First-principles data

Calculations on the product complex of the gas-phase ligand exchange Sb(N(CH3)2)3 + BH3 → SbH(N(CH3)2)2 + BH2N(CH3)2 (singlet) with ωB97X-D3(BJ) yield a r_Sb–N (bond cleaved in the reaction) of 2.45 Å, a Sb-N MBO (bond broken on reaction) of 0.32, a r_B–H (bond cleaved in the reaction) of 3.12 Å, a B-H MBO (bond broken on reaction) of 0.00, a Sb-H bond distance (bond that forms during the reaction) of 1.70 Å and a bond order (Mayer) of the Sb–H bond formed on going from reactants to products of 0.93. With DD-RSH-CAM, we obtain for an interstitial P atom in magnesium zinc selenide (MgZn₇Se₈) (space group F-43m, no. 216) (alloy with ordered site occupancies) a nearest-neighbour distance dNN of P (neighbour: Zn), charge +1 of 2.28 Å, a nearest-neighbour distance dNN of P (neighbour: Se), charge 0 of 2.18 Å and a nearest-neighbour distance dNN of P (neighbour: Se), charge -1 of 2.24 Å.